DFT results

Calculations on calcium acetylide (I4/mmm) with the RPA on formation and cohesion (on r2SCAN's orbitals) yield a compound formation energy from RPA total energies of -0.23 eV/atom and a cohesive energy in the random-phase approximation of 5.48 eV/atom. Experiment gives it a formation enthalpy of -59.8 kJ/mol (C11, 298 K).